Computed values

H2(a) → 2 H(a), HfN(100), Hf/N termination by rev-vdW-DF2 (remark: not checked against measurements; the program warned about an electronic state) → ΔrE for separately adsorbed species -0.57 eV
α-Al2O3 (R-3c), As dopant on an Al site (As_Al), q = +2 by DFT (r2SCAN) → As displacement from the ideal lattice site 0.06 Å
an O vacancy near the interface of amorphous Al2O3 on amorphous In3GaZn2O8, 2.1 Å into the amorphous Al2O3 from interface 2, total charge +1, reaction: H in the O vacancy → the vacancy + H on a nearby anion by DFT (r2SCAN) (remark: one path at one site in one model; the products have a lower arrangement; not checked against measurements) → reverse barrier 0.46 eV, ΔE = E_final − E_initial 2.56 eV
c-Si, In on a lattice site (In_Si), μ_tot(q = 0) = 1 μB, μ_tot(q = -1) = 0 μB by DD-r2SCAN (remark: depends on the cell's size; such values missed their lab check) → free-to-bound emission linewidth at 0 K (electron capture in charge state 0) 0.08 eV, FWHM at 0 K of the luminescence from hole capture by a centre of charge -1 0.05 eV
unsupported (100) thin film of β-phase (C2/m) Ga2O3 with a thickness of 6 cation layers, indexed on a 12.2 × 3.0 × 5.8 Å cell, 2×1 cell, with 1 × (O replaced by 2 Cl) on each face per 35 Å² cell by one-shot HSE06 on r2SCAN+rVV10 orbitals and geometries (remark: not checked against measurements; the k-mesh can miss a band edge) → electron affinity from the bulk CBM, averaged over both surfaces 5.92 eV
C (Fd-3m), vacancy–H complex (V_C–H_i), charge -1, spin 1, about C3v symmetry, nucleus: H with 1 C at 1.07 Å, part of the defect, 1.95 Å from the atom with the most spin by hybrid DFT (HSE06) → ¹H Fermi contact coupling 0.90 MHz, T(¹H) (A∥ = A_iso + 2T) -0.68 MHz, ∫(ρ↑ − ρ↓) dV over the atom's Voronoi cell 0.093 electrons, p-orbital spin population in the atom's PAW sphere 0.002 electrons
polar orthorhombic Hf0.5Zr0.5O2 (space group 29) with cation-site Ga at 6.25% and compensating O vacancies on 1.56% of the O sublattice, (111) thin film, 0% epitaxial strain, one Hf15Zr15Ga2O63 SQS supercell, lowest unconstrained path found for ferroelectric switching of 32 f.u. by DFT (PBEsol) (remark: not checked against measurements) → ferroelectric switching barrier 28.9 meV per formula unit
6-atom Au cluster on bare β-Si3N4(0001), most favorable lying-down configuration by r2SCAN+rVV10 (remark: the surface is metastable, as it has a lower form; the flat form isn't level) → min. d(Au–Au), intracluster 2.64 Å, nearest-neighbor distance to a surface N atom 2.09 Å, cluster charge by Bader (QTAIM) partitioning -1.05 e, net spin magnetization of the cluster by Hirshfeld partitioning 0.0 μ_B, cluster–support adhesion energy, E_adh (gas-phase cluster fixed in the adsorbed geometry as reference, positive for binding) 11.91 eV
one Sb interstitial in organosilicate glass (SiCOH) with one CH3 per Si, charge: 0, configurational average over supercells by DFT (r2SCAN) (remark: the glass is a bond-switching model; an electronic state is unsure) → atoms-in-molecules charge of Sb at the migration TS 0.14 e, N↑ − N↓ at the saddle point of migration 1.7 μ_B, NN distance of Sb (migration transition state, TS) 2.35 Å, E_strain of the glass (transition state of migration) 1.27 eV
freestanding (101)-oriented HfO2 thin film 8 cation layers thick, cut from the ferroelectric orthorhombic Pca2_1 phase, c as the polar axis, uptake of 5 H2O per surface in a 36 Å² cell by r2SCAN+rVV10 (remark: not checked against measurements; it may have no barrier to the lower form; only metastable) → mid-film polar off-centering as a proportion of bulk, measured along the bulk off-centering direction 56 %, magnitude of the in-plane cation off-centering relative to the anions at the slab center 0.163 Å, polar displacement Δz (cation minus anion) in the central layers of the slab, toward the positive surface 0.068 Å
amorphous InGaZnO4, Zn atom (bonded to 4 O and 1 H; to 4 O without the defect; 1.99 Å from the defect) at interstitial H (charge -1; as H on metal; nearest metals In at 1.8 Å, Zn at 2.0 Å, Ga at 2.9 Å, Ga at 3.0 Å and Ga at 3.2 Å) by DFT (r2SCAN) (remark: such values missed their lab check; a learned potential made the glass; usually not the lowest form at this charge; includes a lasting rearrangement of the glass) → ⁶⁷Zn NMR quadrupolar coupling parameter C_Q 22.0 MHz, quadrupolar asymmetry parameter ηQ 0.57
the gas-phase protolysis WCl5 + N2H4 → W(NH2NH)Cl4 + HCl by transition-state theory with Eckart tunneling on PW6B95-D3(BJ)//ωB97X-D3(BJ) (remark: the same calculation in ωB97M-V missed its lab check on rates; a lower saddle may exist; a far lower saddle may exist; overstated, as the saddle lies below the reactants; strong spin-orbit coupling is left out) → log10 of the bimolecular rate constant in cm³/(molecule·s) at 100 °C (high-pressure limit) -11.2, log10 of the bimolecular rate constant in cm³/(molecule·s) at 200 °C (high-pressure limit) -12.1, log10 of the bimolecular rate constant in cm³/(molecule·s) at 300 °C (high-pressure limit) -12.7, log10 of the bimolecular rate constant in cm³/(molecule·s) at 400 °C (high-pressure limit) -13.0
the gas-phase ion-pair formation e⁻ + IrMeCl → IrCl⁻ + CH3⁺ + e⁻ by ωB97M-V//ωB97X-D3(BJ) (remark: not checked against measurements; a ground state's spin is unsure) → 0 K thermochemical threshold energy 10.58 eV
α-cristobalite SiO2(101) with 2.4 OSiMe3 and 2.4 OH per nm², surface C atom (bonded to 3 H, and to C of the adsorbate; 1.2 Å below the adsorbate-free surface's top heavy atom) beside reacted tBuCOOH (turned into C6H13O2 (with CH3 from the slab, on Si)), coverage 0.61 per nm² by HSE06 ΔSCF on r2SCAN+rVV10 geometries (remark: its lab check passed, but had no case like this; one of several forms of this termination; other products may be lower) → C 1s binding energy (referenced to the vacuum level of the adsorbate-free surface, calibrated to one measured line) 289.54 eV
bare W(110), reaction [C2H3O2]* + Hf(OiPr)4 → OiPr* + [C2H3O2]Hf(OiPr)3* (Hf(OiPr)4 = tetraisopropoxohafnium) at a full inhibitor layer of acetic acid (bound by AcOH → C2H3O2* + ½ H2; 7.4 per nm²), 1.48 nm² cell, gas at 10 Pa by transition-state theory on optB88-vdW//r2SCAN+rVV10 (remark: not checked against measurements; from a constrained structure, not a true saddle; the final products' energy is unknown; with estimated vibrations) → lg(r_net / s⁻¹) per site, competing pathways excluded, T = 150 °C -77.4, lg(r_net / s⁻¹) per site, competing pathways excluded, T = 250 °C -63.7, lg(r_net / s⁻¹) per site, competing pathways excluded, T = 350 °C -54.4
reaction Ru(C6H6)(chd)* → Ru(C6H6)* + chd* on Ru(0001) precovered with 7.5 H per nm², 1.59 nm² cell, chd: 1,3-cyclohexadiene by harmonic transition-state theory on rev-vdW-DF2 (remark: this method missed its lab check on clean surfaces' barriers; only an estimate, as no saddle converged; may be too fast, as any rise to the separated fragments isn't counted) → 200 °C forward rate constant, log10(k/s⁻¹) -22.0, 300 °C forward rate constant, log10(k/s⁻¹) -15.7, 400 °C forward rate constant, log10(k/s⁻¹) -11.3, log₁₀ of the reaction probability per gas-surface collision at 300 °C, without blocking by the layer -19.5
molybdenum phosphide MoP (P-6m2), unsupported 3.98-nm-thick nanosheet with (0001) faces, made, 25 atomic planes, both outermost planes Mo, [11-20] transport at 300 K, from projections onto atom-centered spheres by DFT (r2SCAN) → G_layer/G_total (ballistic, layer 1 from the top, Mo) 8.4 %, G_layer/G_total (ballistic, layer 2 from the top, P) 0.3 %, G_layer/G_total (ballistic, layer 3 from the top, Mo) 9.4 %, G_layer/G_total (ballistic, layer 4 from the top, P) 0.5 %, G_layer/G_total (ballistic, layer 5 from the top, Mo) 7.0 %, G_layer/G_total (ballistic, layer 6 from the top, P) 0.5 %
gas-phase DEA reaction IrOBr3 + e⁻ → IrOBr2⁻ + Br by r2SCAN-D4//ωB97X-D3(BJ) (remark: not checked against measurements) → 0 K thermochemical threshold energy -0.73 eV
amorphous Ga-Zn mixed oxide with a molar Ga-to-Zn ratio of 1:2, Zn atom (neighbours O at 1.94, 1.94, 1.99 and 2.14 Å; nearest metal Ga at 2.80 Å; 3.04 Å from the defect) at an O vacancy holding one H (charge 0; as H on metal; the missing O was bonded to 1 Ga and 2 Zn; nearest metals Ga at 1.8 Å, Zn at 1.9 Å, Zn at 2.1 Å, Zn at 3.0 Å and Ga at 3.4 Å) by LAK on r2SCAN geometries (remark: a learned potential made the glass; this form is never the stable one in HSE06) → s-channel spin population in the atom's projector augmented-wave sphere 0.002 electrons, p-orbital spin population in the atom's PAW sphere 0.003 electrons, d-projected spin population within the atomic PAW sphere 0.002 electrons
Rh (Fm-3m), unsupported 3.08-nm-thick nanosheet with (111) faces, made, d = 14 ML, current parallel to [10-1], T = 300 K by DFT (r2SCAN) (remark: not checked against measurements; magnetic here, unlike the bulk, perhaps spuriously; functionals differ widely on its moments) → ballistic conductance per unit width G/W 72.6 G₀/nm, specific ballistic conductance Gb/A 1.83 ×10¹⁵ S/m², ballistic G/A as a fraction of the bulk value 0.791, σ/σ_bulk (same constant τ) 0.652, relative contribution of the majority spin channel to the total ballistic conductance 49 %
reaction CHCHCHCHCH* + O* → CHCHCCHCH* + OH* on the Ni(111) surface by RPBE//rev-vdW-DF2 → activation energy relative to the separately adsorbed reactants 1.16 eV
clean Mo(110), reaction WF6 → WF5* + F* (dissociative adsorption), 1.12 nm² simulation cell by rev-vdW-DF2//r2SCAN+rVV10 (remark: r2SCAN+rVV10 missed its lab check on barriers; a barrierless path may exist; a higher saddle may lie on the way; other bonds change too; the saddle covers only a later part of the step) → reaction barrier referenced to the starting point of the path 0.00 eV, energy of the transition state above the separated reactants -2.23 eV, reverse barrier 1.15 eV
intermetallic Al3Ta (I4/mmm), native Al interstitial (Al_i), near-⟨001⟩ Al-Al split interstitial on the Al site, D022 phase by r2SCAN + dilute-defect thermodynamics (remark: not checked against measurements) → apparent activation energy of defect formation at 300 °C in the perfectly stoichiometric compound 4.12 eV, effective formation energy at 300 °C with 0.2 at.% excess Al 3.65 eV, effective formation energy at 300 °C with 0.2 at.% excess Ta 4.47 eV
isolated Mo atom on defective free-standing ML GaS (one V_S, upper face) by rev-vdW-DF2 on r2SCAN+rVV10 geometries (remark: the same calculation in r2SCAN+rVV10 missed its lab check) → binding strength at the deepest site, measured from the isolated atom (positive if bound) 5.14 eV, transition-state energy for penetration relative to the free atom -0.98 eV, most favourable site energy, adatom on the perfect sheet taken as zero -4.36 eV, relative energy of the pass-through transition state (zero: adatom on pristine sheet) -0.20 eV
L10 TiGa (P4/mmm), (001) surface orientation, in-plane transport direction orthogonal to [100], no grain boundaries, purely diffuse surface scattering by r2SCAN + a Boltzmann size-effect model (remark: not checked against measurements; its bulk resistivity comes from a calculation that missed its lab check) → ρ(295 K) of a square wire, w = h = 5 nm 21.4 μΩ cm, ρ(295 K) of a square wire, w = h = 10 nm 16.7 μΩ cm, ρ(295 K) of a square wire, w = h = 20 nm 14.3 μΩ cm
O vacancy holding one H in amorphous In-Zn oxide (In:Zn = 1:3), site average by DFT (r2SCAN) (remark: a learned potential made the glass; not checked against measurements; only 10 of 21 sites gave a value; in r2SCAN it would probably ionise first at some sites) → easiest single-hop barrier for hydrogen migration among the metal cations, charge state +1 1.31 eV
Mn_Sc substitutional defect at the coincidence interface between Al3Sc(111) and O-terminated SiO2(0001) (α-quartz), one solute per 0.87 nm² of interface, lattice-matched at 3:4 surface cells with a 30° twist, mismatch strain of 1.7% and 1.7% taken up by SiO2 by RPBE (remark: the same calculation in r2SCAN missed its lab check; an idealized interface, with no sites tried inside the SiO2; the partner has distorted; a lower structure may exist; the conductor would break within itself first; the fracture surfaces are metastable; the bare oxygen-rich face may have a lower form) → solute-induced change in the work of separation per solute atom in the Rice-Wang model, solute on the Al3Sc side after fracture (negative = embrittling) -0.45 eV
amorphous In-Ga mixed oxide with a molar In-to-Ga ratio of 1:2, O atom (bonded to 3 Ga at 1.83 to 2.02 Å), pristine, quenched model 1 by HSE06 on r2SCAN geometries (remark: such values missed their lab check; a learned potential made the glass) → ¹⁷O quadrupolar coupling constant C_Q 5.34 MHz
an isolated pair of neutral He and Lu atoms, lowest electronic state found, relative to the separate atoms by scalar-relativistic ωB97M-V (remark: not checked against measurements) → interaction energy at a separation of 0.1 Å 8864.3 eV, interaction energy at a separation of 0.125 Å 6076.8 eV, interaction energy at a separation of 0.15 Å 4364.4 eV, interaction energy at a separation of 0.2 Å 2433.1 eV, interaction energy at a separation of 0.25 Å 1469.5 eV, interaction energy at a separation of 0.3 Å 951.6 eV
molybdenum silicide MoSi2 (I4/mmm), Rh dopant on a Mo site (Rh_Mo) by DFT (r2SCAN) → relaxation volume in a 225-site supercell -0.7 Å3, minimum interatomic distance between the defect atom and Si 2.63 Å, Bader net charge of the rhodium atom forming the defect -0.77 e
unsupported (100) slab of rutile TiO2 (space group P42/mnm) containing 6 cation layers, 1 adsorbed NH3 per face in a 2×2 cell (54 Å²) by r2SCAN+rVV10 (remark: not checked against measurements; sensitive to the arrangement of H) → absolute vacuum-level difference between the two surfaces 0.01 eV, ionisation potential shift relative to the clean slab (measured from the bulk valence band maximum, averaged over the two faces) -1.21 eV
third transition state in the aqueous cleavage of the Si-Si bond of SiH2F-SiH3 (a cluster model of silicon) by HF2⁻, 3 further explicit waters, etchant at 1 mol/L, associative path; at this point: Si-F forms and H transfer by B3LYP-D4/C-PCM → Si–Si(leaving group) distance 4.006 Å, magnitude of the imaginary frequency ν‡ 102 cm⁻¹, forming Si–F bond distance 2.445 Å, angle between the forming bond and the leaving-group bond 95 °